Within HSE, cubic VSi in P213 is found to have a Poisson's ratio (Voigt–Reuss–Hill average) of 0.352, a longitudinal wave speed c_L in a polycrystal of 7.539 km s⁻¹, a transverse acoustic velocity v_T in polycrystalline form of 3.599 km s⁻¹ and a θ_D^el of 514.2 K. Within r²SCAN, tetragonal NiPtFe2N in P4/mmm is found to have an E_f of -0.22 eV per atom.